[DFT (PBEsol)] CoPt₄Ni in P4/mmm, +1.5% [100] uniaxial strain: frequency of the lowest Γ-point optical mode (negative values denote imaginary frequencies) = 68.19 cm-1
[SevenNet-0 (machine-learned potential)] BaCaSnSb₂ in Cmc2₁, lattice fixed to that of BaCaZnSb₂: frequency of the lowest Γ-point optical mode (negative values denote imaginary frequencies) = 32.16 cm-1
[DFT (PBEsol)] Cu₂GaAlSe₄ in I4̄2m: frequency of the lowest Γ-point optical mode (negative values denote imaginary frequencies) = 64.17 cm-1
[SevenNet-0 (machine-learned potential)] PbSWO₆ in P3: frequency of the lowest Γ-point optical mode (negative values denote imaginary frequencies) = 45.13 cm-1
[r2SCAN meta-GGA] MnPd5 in P4/mmm (remark: not the ground state): frequency of the lowest Γ-point optical mode (negative values denote imaginary frequencies) = 71.44 cm-1
[r2SCAN meta-GGA] HfZrO₄ in Cmmm, external pressure of 3 GPa: frequency of the lowest Γ-point optical mode (negative values denote imaginary frequencies) = 110.0 cm-1, average κ_L at room temperature = 22.31 W/(m K), directionally averaged lattice thermal conductivity at room temperature without isotope scattering = 22.55 W/(m K)
[HISS] chalcopyrite CuGaSe₂, (100) plane strained biaxially by +0.5%: frequency of the lowest Γ-point optical mode (negative values denote imaginary frequencies) = 68.25 cm-1
[DFT (PBEsol)] Pt₂Cu₂InSn in I4mm: frequency of the lowest Γ-point optical mode (negative values denote imaginary frequencies) = 76.78 cm-1